{"formula": "BaPdSn", "sg": "P213", "case": "(110) surface, 10.0 Å film", "xc": "SevenNet-l3i5 (machine-learned potential)", "surface formation energy [J m-2]": 0.38}
{"formula": "YSc2InN4", "sg": "Imma, orthorhombic", "xc": "DFT-r2SCAN", "calculated maximum bandgap in the neighbourhood of the Fermi energy [eV]": 1.223, "calculated HOMO-LUMO gap [eV]": 1.223}